{"compound": "o-HfO2", "space_group": "Pca21, #29", "system": "magnesium substituting for hafnium, charge -1, spin 1/2, about C1 symmetry, nucleus: Hf with 7 O at 2.02 to 2.26 Å, 2.26 Å from the atom with the most spin", "method": "DD-PBE0 on HSE06 geometries", "remark": "this charge is never the stable one; the electron may be partly the host's own; the isotropic part lacks core polarization", "¹⁷⁷Hf Fermi contact hyperfine interaction [MHz]": -14.9, "dipolar ¹⁷⁷Hf hyperfine coupling constant T (A∥ = a_iso + 2T) [MHz]": -0.67}